{"compound": "Pm-3m SrTiO3(100) on P4/nmm SnO(001)", "method": "r²SCAN+rVV10", "work of separation [J/m²]": 0.552, "shortest distance across [Å]": 3.11, "interface dipole [eV]": 0.863}
{"compound": "CoCr₂O₄(110) grown on CaZrO₃(001)", "method": "r²SCAN+rVV10", "work of separation [J/m²]": 2.63, "shortest distance across [Å]": 1.91, "interface dipole [eV]": 1.34}
{"compound": "monoclinic Ga₂O₃(100) grown on BaSnO₃(100)", "method": "r²SCAN+rVV10", "work of separation [J/m²]": 1.99, "shortest distance across [Å]": 2.00, "interface dipole [eV]": 0.611}
{"compound": "Im-3m Ta(110) on F-43m InAs(110)", "method": "r²SCAN+rVV10", "remark": "this method failed a lab check: work of separation", "work of separation [J/m²]": 2.57}
{"compound": "Cu₂O(111) grown on ZnSiN₂(100)", "method": "r²SCAN+rVV10", "work of separation [J/m²]": 2.30, "shortest distance across [Å]": 1.69, "interface dipole [eV]": -0.249}
{"compound": "Ni₃Se₂(10-11) grown on Ag₃PS₄(100)", "method": "r²SCAN+rVV10", "remark": "this method failed a lab check: work of separation", "work of separation [J/m²]": 0.752}
{"compound": "Sb₂Te(0001) grown on Cu(111), lattice match 2", "method": "r²SCAN+rVV10", "work of separation [J/m²]": 1.35, "shortest distance across [Å]": 2.47, "contact potential [eV]": -0.445}
{"compound": "TbMg(110) grown on TiAl₃(112)", "method": "r²SCAN+rVV10", "work of separation [J/m²]": 2.39, "shortest distance across [Å]": 2.81, "contact potential [eV]": -0.526}
{"compound": "TiAlN₂(110) [rock salt (100)] grown on LiO(10-10)", "method": "r²SCAN+rVV10", "remark": "this method failed a lab check: work of separation", "work of separation [J/m²]": 4.18}
{"compound": "MgSb₂O₆(100) grown on RuSi(100)", "method": "r²SCAN+rVV10", "work of separation [J/m²]": 2.51, "shortest distance across [Å]": 1.65, "interface dipole [eV]": 1.18}
{"compound": "RbLaSe₂(0001) grown on InSe(0001) [P6₃/mmc]", "method": "r²SCAN+rVV10", "work of separation [J/m²]": 0.162, "shortest distance across [Å]": 3.35, "interface dipole [eV]": -1.62}
{"compound": "ZnSe(100) grown on NdOBr(001)", "method": "r²SCAN+rVV10", "work of separation [J/m²]": 0.417, "shortest distance across [Å]": 2.94, "interface dipole [eV]": 0.358}